Simulation summary

The reaction Hf-O + H2 → Hf-H + H-O of one molecule with one Hf-O bond in Hf2Si2O5N2 (amorphous) (at one 2.33 Å bond picked as typical, with the attacked Hf bonded to 5 O and 2 N, and the leaving O to 1 Si and 2 Hf at angles of 87° and 108° to the bond) was studied in PBE0-D3(BJ) on r²SCAN+rVV10 geometries (remark: a learned potential made the glass), where its calculated supercell bandgap at the Γ point prior to insertion of the molecule equals 4.96 eV and its calculated Eg(Γ) of the cell in the reactant complex equals 5.17 eV.

Within PBE0-D3(BJ) on r²SCAN+rVV10 geometries, the reaction Al-N + HCl → Al-Cl + H-N of one molecule with one Al-N bond in Al3O3N (amorphous) (at one 1.89 Å bond picked as typical, with the attacked Al bonded to 2 O and 2 N, and the leaving N to 4 Al at angles of 95°, 105° and 127° to the bond) (remark: a learned potential made the glass) is found to have a calculated supercell bandgap at the Γ point prior to insertion of the molecule of 5.47 eV.

The reaction P=O + H2 → P(H)-OH of one molecule with one P=O bond in Si32P4O74 supercell representing PSG with Si/P = 8 (at one 1.46 Å bond picked for a low transition state, with the attacked P bonded to 4 O, and the double bond's O to 1 P) was studied in r²SCAN+rVV10 (remark: the glass is a bond-switching model), where its calculated supercell bandgap at the Γ point prior to insertion of the molecule equals 5.32 eV, its calculated Eg(Γ) of the cell in the reactant complex equals 5.37 eV and its calculated Γ-point band gap of the product supercell equals 5.32 eV.

The reaction Ge-Se + NH3 → Ge-NH2 + H-Se of one molecule with one Ge-Se bond in GeSe (amorphous) (at one 2.51 Å bond picked for a low product, with the attacked Ge bonded to 3 Se, and the leaving Se to 2 Ge at an angle of 101° to the bond) was studied in PBE0-D3(BJ) on r²SCAN+rVV10 geometries (remark: a learned potential made the glass; the attacked bond doesn't fully break), where its calculated HOMO–LUMO gap of the transition-state cell at Γ equals 2.00 eV and its calculated Γ-point band gap of the product supercell equals 1.73 eV.

The reaction Si-C + HBr → Si-Br + H-C of one molecule with one Si-C bond in hydrogenated amorphous silicon carbide (a-SiC:H, 42 at.% H, Si40C44H60 cell) (at one 1.9 Å bond picked for a low transition state, with the attacked Si bonded to 4 C, and the leaving C to 4 Si at angles of 84°, 104° and 136° to the bond) was studied in r²SCAN+rVV10 (remark: the glass is a bond-switching model), where its calculated supercell bandgap at the Γ point prior to insertion of the molecule equals 3.16 eV and its calculated Γ-point band gap of the product supercell equals 3.05 eV.

Within PBE0-D3(BJ) on r²SCAN+rVV10 geometries, the reaction W-O + HF → W-F + H-O of one molecule with one W-O bond in WO3 (amorphous) (at one 1.94 Å bond picked as typical, with the attacked W bonded to 6 O, and the leaving O to 2 W at an angle of 121° to the bond) (remark: a learned potential made the glass; its cells are open ones, with large voids; the attacked bond doesn't fully break) is found to have a calculated HOMO–LUMO gap of the transition-state cell at Γ of 4.41 eV and a calculated Γ-point band gap of the product supercell of 4.49 eV.

Within PBE0-D3(BJ) on r²SCAN+rVV10 geometries, the reaction La-O + HF → La-F + H-O of one molecule with one La-O bond in amorphous La2Hf2O7 (at one 2.4 Å bond picked as typical, with the attacked La bonded to 7 O, and the leaving O to 1 Hf and 2 La at angles of 100° and 106° to the bond) (remark: a learned potential made the glass) is found to have a calculated supercell bandgap at the Γ point prior to insertion of the molecule of 5.87 eV.

Within PBE0-D3(BJ) on r²SCAN+rVV10 geometries, the reaction Si-C + HBr → Si-Br + H-C of one molecule with one Si-C bond in SiCO glass without hydrogen (carbon content 9 at.%, represented by Si42C10O64) (at one 1.85 Å bond picked as typical, with the attacked Si bonded to 3 O and 1 C, and the leaving C to 4 Si at angles of 106°, 114° and 122° to the bond) (remark: the glass is a bond-switching model; the highest of 3 saddles; a higher saddle may lie on the way; the search may have missed a lower form) is found to have a calculated HOMO–LUMO gap of the transition-state cell at Γ of 3.96 eV.

The reaction Si-H + NH3 → Si-NH2 + H2 of one molecule with one Si-H bond in amorphous H12Si108 (a-Si:H, 10 at.% H) (at one 1.5 Å bond picked as typical, with the attacked Si bonded to H at 1.50, Si at 2.33, Si at 2.35 and Si at 2.48 Å, and the leaving H to 1 Si) was studied in PBE0-D3(BJ) on r²SCAN+rVV10 geometries (remark: a learned potential made the glass; the highest of 2 saddles), where its calculated HOMO–LUMO gap of the transition-state cell at Γ equals 2.22 eV.

The reaction Si-N + HBr → Si-Br + H-N of one molecule with one Si-N bond in amorphous SiBCN with 8% H (modelled as Si28B24N54C8H10) (at one 1.67 Å bond picked as typical, with the attacked Si bonded to 3 N and 1 C, and the leaving N to 3 Si at angles of 124° and 140° to the bond) was studied in PBE0-D3(BJ) on r²SCAN+rVV10 geometries (remark: the glass is a bond-switching model; this glass's gap and easiest reactions may be those of defects; the attacked bond doesn't fully break), where its calculated HOMO–LUMO gap of the transition-state cell at Γ equals 3.98 eV and its calculated Γ-point band gap of the product supercell equals 3.90 eV.

The reaction La-O + NH3 → La-NH2 + H-O of one molecule with one La-O bond in amorphous La2O3 (at one 2.55 Å bond picked for a low transition state, with the attacked La bonded to 6 O, and the leaving O to 4 La at angles of 89°, 94° and 122° to the bond) was studied in r²SCAN+rVV10 (remark: a learned potential made the glass), where its calculated supercell bandgap at the Γ point prior to insertion of the molecule equals 3.77 eV and its calculated Eg(Γ) of the cell in the reactant complex equals 3.77 eV.

Within PBE0-D3(BJ) on r²SCAN+rVV10 geometries, the reaction Zr-O + NH3 → Zr-NH2 + H-O of one molecule with one Zr-O bond in amorphous Zr2Al2O7 (at one 2.17 Å bond picked as typical, with the attacked Zr bonded to 8 O, and the leaving O to 1 Al and 2 Zr at angles of 97° and 112° to the bond) (remark: a learned potential made the glass; the attacked bond doesn't fully break) is found to have a calculated HOMO–LUMO gap of the transition-state cell at Γ of 5.60 eV and a calculated Γ-point band gap of the product supercell of 6.01 eV.

The reaction B-O + H2S → B-SH + H-O of one molecule with one B-O bond in BPSG with an atomic ratio B:P:Si = 3:2:14 (modeled as Si28B6P4O75) (at one 1.38 Å bond picked as typical, with the attacked B bonded to 3 O, and the leaving O to 1 B and 1 P at an angle of 142° to the bond) was studied in PBE0-D3(BJ) on r²SCAN+rVV10 geometries (remark: the glass is a bond-switching model), where its calculated supercell bandgap at the Γ point prior to insertion of the molecule equals 7.81 eV, its calculated Eg(Γ) of the cell in the reactant complex equals 6.42 eV, its calculated HOMO–LUMO gap of the transition-state cell at Γ equals 7.40 eV and its calculated Γ-point band gap of the product supercell equals 6.87 eV.

The reaction Al-O + HF → Al-F + H-O of one molecule with one Al-O bond in LaAlO3 (amorphous) (at one 1.76 Å bond picked for a low product, with the attacked Al bonded to 4 O, and the leaving O to 2 Al and 1 La at angles of 95° and 121° to the bond) was studied in r²SCAN+rVV10 (remark: a learned potential made the glass; the molecule falls apart with no barrier; the attacked bond doesn't fully break), where its calculated Γ-point band gap of the product supercell equals 4.25 eV.

The reaction Al-O + H2 → Al-H + H-O of one molecule with one Al-O bond in amorphous HfAl2O5 (at one 1.79 Å bond picked as typical, with the attacked Al bonded to 4 O, and the leaving O to 2 Al and 2 Hf at angles of 107°, 109° and 110° to the bond) was studied in PBE0-D3(BJ) on r²SCAN+rVV10 geometries (remark: a learned potential made the glass; the attacked bond doesn't fully break), where its calculated HOMO–LUMO gap of the transition-state cell at Γ equals 6.15 eV and its calculated Γ-point band gap of the product supercell equals 5.92 eV.

The reaction La-O + H2S → La-SH + H-O of one molecule with one La-O bond in amorphous La2Si2O7 (at one 2.51 Å bond picked as typical, with the attacked La bonded to 8 O, and the leaving O to 1 Si and 3 La at angles of 103°, 106° and 118° to the bond) was studied in PBE0-D3(BJ) on r²SCAN+rVV10 geometries (remark: a learned potential made the glass), where its calculated supercell bandgap at the Γ point prior to insertion of the molecule equals 6.69 eV.